First-principles data

Formula, Space group, System, Theory, Remark, Result
O dangling bond backed by a single Hf near the interface of amorphous HfO₂ deposited on monolayer WS₂, -, "1.4 Å into the amorphous HfO2 from interface 1, total charge 0, reaction: O-H → bare O + H on a nearby anion", RPBE + transition-state theory with a kT/h prefactor, one path at one site in one model; not checked against measurements, "common logarithm of the forward rate coefficient in s⁻¹, with zero-point correction, at 125 °C 4.4; common logarithm of the forward rate coefficient in s⁻¹, with zero-point correction, at 400 °C 8.1"
rhombohedral lanthanum aluminium oxide, "R3̄c, No. 167", "zinc atom occupying an aluminum lattice site, in its lowest form at each charge", HSEsol, "rough, as the host's stress is far from linear; the supercell may bias an open shell's anisotropy; not checked against measurements", "lowest principal value of the force dipole tensor at defect charge q = +1, Fermi level at the top of the valence band (positive when it dilates the crystal) 3.8 eV; middle eigenvalue of the elastic dipole tensor, charge state +1, EF at the valence band maximum (positive for lattice expansion) 9.7 eV; P1 in the +1 charge state for EF = Ev (elastic dipole principal values ordered P1 ≥ P2 ≥ P3, positive for dilatation of the crystal) 12.9 eV"